First-principles data

Crystal, Symmetry, Theory, Bulk elastic modulus [GPa]
LiLu2NbO6, R3, DFT-PBEsol, 72
monoclinic Sr3Ca3Pt3AgAu2, "C2, no. 5", SevenNet-0 (machine-learned potential), 50
tetragonal MoIr5Al4, "P4/mmm, no. 123", DFT-PBEsol, 263
orthorhombic TaW3, "Cmcm, no. 63", EAM (force field), 276
tetragonal RhCu2Al, "P4/mmm, no. 123", DFT-PBEsol, 185
cubic CoPtGe, "F-43m, no. 216", DFT-HSE06, 196
rhombohedral Sn3GeSi, "R3m, no. 160", MACE-MPA-0 (machine-learned potential), 46
tetragonal HfRh2Co, "P4/mmm, no. 123", DFT-PBEsol, 227